DFT results

Q: What does revPBE give for a sheet of SnGeS2Se2 (remark: doubtful: it includes the strain energy of another functional's geometry)?
A: The enthalpy of mixing from the two-dimensional end members SnSSe and GeSSe of the same structure type is 18.82 meV/atom.